Simulation summary

r2SCAN-D4//ωB97X-D3(BJ) run on neutral loss of CF₂ on electron ionization of gaseous C₂F₃I (products: CFI⁺ + CF₂ + 2 e⁻), parent molecule: trifluoroiodoethylene finished: thermodynamic threshold (T = 0 K) = 12.95 eV
PBE0-D3(BJ)//ωB97X-D3(BJ) run on the gas-phase ion-pair formation e⁻ + AsH2Et → AsH2⁻ + C2H5⁺ + e⁻ (remark: not checked against measurements) finished: thermodynamic threshold (T = 0 K) = 9.50 eV
CCSD(T)//ωB97X-D3(BJ) run on process SiH₃Br(g) + e⁻ → SiH₂Br(g) + H⁺(g) + 2e⁻ (remark: not checked against measurements) finished: thermodynamic threshold (T = 0 K) = 17.47 eV
B2GP-PLYP-D3(BJ)//ωB97X-D3(BJ) run on gas-phase ion-pair formation e⁻ + ZnCl(NEt2) → ZnCl⁻ + NEt2⁺ (rearranged) + e⁻ (remark: not checked against measurements) finished: thermodynamic threshold (T = 0 K) = 5.96 eV
ωB97M-V//ωB97X-D3(BJ) run on the gas-phase dissociative electron attachment e⁻ + YCl2(OiPr) → YCl2 + OiPr⁻ (remark: not checked against measurements) finished: thermodynamic threshold (T = 0 K) = 3.42 eV
PBE0-D3(BJ)//ωB97X-D3(BJ) run on gas-phase dissociative ionization e⁻ + GeMe2(NH2) → GeMe(NH2) + CH3⁺ + 2 e⁻ (remark: not checked against measurements) finished: thermodynamic threshold (T = 0 K) = 11.54 eV
PBE0-D3(BJ)//ωB97X-D3(BJ) run on gas-phase dissociative ionization e⁻ + Co(MeCp)(CO) → Co(MeCp)⁺ + CO + 2 e⁻ (remark: not checked against measurements) finished: thermodynamic threshold (T = 0 K) = 8.61 eV
ωB97M-V//ωB97X-D3(BJ) run on the gas-phase dissociative ionization e⁻ + GeClI2 → GeI2 + Cl⁺ + 2 e⁻ (remark: not checked against measurements) finished: thermodynamic threshold (T = 0 K) = 15.19 eV
B2GP-PLYP-D3(BJ)//ωB97X-D3(BJ) run on dissociative electron attachment to gas-phase RuOF₄ yielding F⁻ and RuOF₃ (remark: not checked against measurements) finished: thermodynamic threshold (T = 0 K) = -0.23 eV
r2SCAN-D4//ωB97X-D3(BJ) run on the gas-phase dissociative electron attachment e⁻ + IrH(CO)4 → IrH(CO)3⁻ + CO (remark: not checked against measurements) finished: thermodynamic threshold (T = 0 K) = -0.21 eV
B2GP-PLYP-D3(BJ)//ωB97X-D3(BJ) run on dissociative attachment process e + SiFClBr → F + SiClBr⁻ in the gas phase (remark: not checked against measurements) finished: thermodynamic threshold (T = 0 K) = 3.34 eV
ωB97M-V//ωB97X-D3(BJ) run on gas-phase dissociative electron attachment e⁻ + Nb(NtBu)F2 → Nb(NtBu)F⁻ + F (remark: not checked against measurements; a ground state's spin is unsure) finished: thermodynamic threshold (T = 0 K) = 5.25 eV
PBE0-D3(BJ)//ωB97X-D3(BJ) run on gas-phase dissociative electron attachment e⁻ + SeH(NEtMe) → SeH + NEtMe⁻ (remark: not checked against measurements) finished: thermodynamic threshold (T = 0 K) = 1.44 eV
r2SCAN-D4//ωB97X-D3(BJ) run on dissociative attachment process e + CoBr₃ → Br + CoBr₂⁻ in the gas phase (remark: not checked against measurements) finished: thermodynamic threshold (T = 0 K) = -0.51 eV
PBE0-D3(BJ)//ωB97X-D3(BJ) run on gas-phase dissociative ionization e⁻ + TiCpF3 → TiF3⁺ + Cp + 2 e⁻ (remark: not checked against measurements) finished: thermodynamic threshold (T = 0 K) = 12.42 eV
CCSD(T)//ωB97X-D3(BJ) run on the gas-phase dissociative ionization e⁻ + Rh(PF3) → Rh + PF3⁺ + 2 e⁻ (remark: not checked against measurements; a ground state's spin is unsure; an atom's spin-orbit lowering may be too small) finished: thermodynamic threshold (T = 0 K) = 13.57 eV